When the (100) surface plane of AsFLa (No. 64) is calculated with r2SCAN, the ionization potential (IP) is 4.00 eV. When the (11-22) surface of KZnN (P63/mmc) is calculated with r2SCAN, the ionization potential (IP) is 1.53 eV.